DFT results

With r²SCAN, we obtain for In2Ga3Sn (C2/c) a formation energy from the elements of 0.12 eV/atom.
Calculations on C$_{6}$H$_{7}$ClN$_{2}$O$_{2}$ (#2) with r2SCAN+rVV10 yield a formation energy from the elements of -0.42 eV/atom.
With r2SCAN+U, we obtain for Li3Cr3TiO8 (R-3m) a formation energy from the elements of -2.54 eV/atom.
With r²SCAN, we obtain for Ir2 Mg1 Rh1 (#44) a formation energy from the elements of -0.29 eV/atom.
Calculations on Au1 Zn2 Zr3 (#123) with r²SCAN yield a formation energy from the elements of -0.37 eV/atom.
With r²SCAN, we obtain for La2Ni5Cu5 (Pmmm) a formation energy from the elements of -0.21 eV/atom.
Calculations on C$_{10}$H$_{12}$O$_{4}$ (#2) with r2SCAN+rVV10 yield a formation energy from the elements of -0.31 eV/atom.
With r2SCAN+rVV10, we obtain for I6 Na2 Pu1 Tl1 (#146) a formation energy from the elements of -1.27 eV/atom.
Calculations on Co2 Li3 Ni2 O8 (#2) with r2SCAN+U yield a formation energy from the elements of -1.42 eV/atom.
Calculations on Ca5 Ni2 Sr2 (#64) with r²SCAN yield a formation energy from the elements of 0.00 eV/atom.
With r²SCAN, we obtain for Cs2SrAs2O6 (R-3m) a formation energy from the elements of -2.01 eV/atom.
With r²SCAN, we obtain for Sr3Ag7In2 (R-3m) a formation energy from the elements of -0.24 eV/atom.
Calculations on Al4 Au3 Ir1 La2 (#115) with r²SCAN yield a formation energy from the elements of -0.83 eV/atom.
With r2SCAN+rVV10, we obtain for Cl15 Mn1 Th6 (#229) a formation energy from the elements of -2.18 eV/atom.
Calculations on Bi2 O4 Ra1 (#12) with r2SCAN+rVV10 yield a formation energy from the elements of -1.82 eV/atom.
With r2SCAN+U, we obtain for KUBr5 (C2/c) a formation energy from the elements of -1.72 eV/atom.